DFT results

Compound  Space group  Case  Theory  Remark  Result
rutile VO₂  P4₂/mnm, no. 136  Cl-for-O substitution (Cl_O), substituted fraction x = 1/16  GGA-PBE  -  average DOS within approximately ±0.4 eV of the Fermi level 0.672 states/eV per atom
LiMgPdHg  F4̄3m, no. 216  (110) face, 9.2 Å slab  GGA-PBE  -  E_vac − EF 4.01 eV
SnSb₂Se₂Te₂  R3m, no. 160  isolated sheet, 1 monolayer  PBE+D3(BJ)  -  average nearest-neighbor distance ⟨dNN⟩ 2.928 angstrom; thickness d from the bottommost to the topmost atom 10.63 angstrom; cell parameter a 4.177 angstrom
MgNiO₂  P4/mmm, no. 123  -  GGA-PBEsol  -  average DOS within approximately ±0.4 eV of the Fermi level 0.434 states/eV per atom; spin polarization near EF -8.50 %; ΔH_mix relative to MgO (Fm3̄m) and NiO (Fm3̄m) -32.54 meV atom⁻¹
perovskite GdScO₃  -  (100) face, 11.5 Å slab  r²SCAN  -  maximum atom-resolved spin moment 6.870 Bohr magnetons
TiSiC2  P3m1  -  r²SCAN  doubtful: it includes the strain energy of another functional's geometry  formation energy per atom -0.26 eV/atom
ordered Cd₀.₂₅Zn₀.₇₅O  Cm, no. 8  (010) face, 6.6 Å slab  GGA-PBEsol  -  average nearest-neighbor distance ⟨dNN⟩ 1.936 angstrom; film thickness (nucleus to nucleus) 5.340 angstrom; minimum atomic pair distance r_min 1.863 angstrom
β-Sn  I41/amd  -  r²SCAN  -  average DOS within approximately ±0.4 eV of the Fermi level 0.462 states/eV per atom